Simulation summary

Formula & Space group & Functional & Result \\
\hline
InRuSc$_{2}$ & No. 123 & DFT-PBEsol & surface energy γ of the lowest-energy face in its most stable termination 1.16 J/m²; Φ (lowest-energy face, lowest-energy termination) 3.07 eV \\
Sc$_{4}$Sb$_{3}$ & No. 220 & r²SCAN+rVV10 & surface energy γ of the lowest-energy face in its most stable termination 0.96 J/m²; Φ (lowest-energy face, lowest-energy termination) 3.91 eV \\
TaNb4C5 & Immm & DFT (r2SCAN) & surface energy γ of the lowest-energy face in its most stable termination 1.60 J/m²; Φ (lowest-energy face, lowest-energy termination) 3.61 eV \\
C36 Laves phase Ni$_{2}$Mg & - & DFT (r2SCAN) & surface energy γ of the lowest-energy face in its most stable termination 1.40 J/m²; Φ (lowest-energy face, lowest-energy termination) 3.69 eV \\
Th$_{2}$CN & No. 166 & DFT (r2SCAN) & surface energy γ of the lowest-energy face in its most stable termination 0.99 J/m²; Φ (lowest-energy face, lowest-energy termination) 1.77 eV \\
NiAs-type scandium monotelluride & No. 194 & r²SCAN+rVV10 & surface energy γ of the lowest-energy face in its most stable termination 0.60 J/m²; Φ (lowest-energy face, lowest-energy termination) 3.83 eV \\
ilmenite-type ZnTiO3 & R-3 & r²SCAN+rVV10 & surface energy γ of the lowest-energy face in its most stable termination 0.95 J/m² \\
Zr$_{3}$Sc$_{2}$N$_{4}$ & No. 164 & DFT (r2SCAN) & surface energy γ of the lowest-energy face in its most stable termination 1.45 J/m²; Φ (lowest-energy face, lowest-energy termination) 2.74 eV \\